1. TiN(111), with a full layer of F in the places of the next N versus amorphous SiO2 with 4.1 OH per nm², initial uptake of tricarbonyl(trimethylenemethane)ruthenium after the inhibitor (dimethylamino)trimethylsilane (100 Pa; a full layer wherever it stays), precursor at 10 Pa: transition-state theory on optB88-vdW//r²SCAN+rVV10 (no better than guessing on published processes) (remark: r2SCAN+rVV10 missed its lab check on sticking probabilities; first steps on ideal surfaces, not a film's selectivity; one patch of a glass that a learned potential made; the limits are for a further step that takes 1 s or no time; the reference surface relaxed to a lower form; the slab has a lower form; this approach missed its lab check on selectivity; uptake on F-covered TiN may be too high; uptake on SiO2 is rough) lower limit of log10 of the uptake rate on F-covered TiN over that on SiO2 (150 °C) 13.0, lower limit of log10 of the uptake rate on F-covered TiN over that on SiO2 (250 °C) 11.0, upper limit of log10 of the uptake rate on F-covered TiN over that on SiO2 (150 °C) 17.5, upper limit of log10 of the uptake rate on F-covered TiN over that on SiO2 (250 °C) 15.7